| Crystal | Space group | Case | Functional | Remark | Transition level ε(+/0) measured from the VBM [eV] | Donor ionization energy (+/0) [eV] |
|---|---|---|---|---|---|---|
| rhombohedral lanthanum aluminium oxide | R-3c | magnesium–magnesium defect pair (MgAl–MgAl) | HSE06 hybrid DFT | the host may rearrange around Mg_Al–Mg_Al(+1); the host may rearrange around Mg_Al–Mg_Al(0); a level of Mg_Al–Mg_Al may be missing | 0.28 | 5.19 |